DFT results

A C atom (in C3H9ClSbSeSi; bonded to 3 H and Si; one of 3 alike) of the adsorbed product of the step O-SbCl2* + Se(SiMe3)2 → O-SbCl(Se(SiMe3))* + SiMe3Cl (earlier: SbCl3 binds at O-H and loses Cl as HCl) on α-cristobalite SiO2 (101) with silanol number α_OH = 4.9 nm⁻² (single silanols) (coverage 0.61 per nm²) was studied in r2SCAN ΔSCF on r2SCAN+rVV10 geometries (remark: not checked against measurements; the product may have lower forms), where its initial-state part of the C 1s shift (relative to C bonded to 3 H and Si in gaseous Se(SiMe3)2) equals 0.23 eV.